DFT results

tin disulfide [#227], As substitutional on S
functional: the study of a defect (r2SCAN, along one configuration coordinate)
full width at half maximum of the defect emission at 300 K: 0.36 eV
defect Huang-Rhys factor S: 16.4

gallium(III) telluride [#9]
functional: DFT-HSE06
calculated E_gap: 1.37 eV
measured: Ga2Te3 (defect zincblende, F-43m): band gap 1.35 eV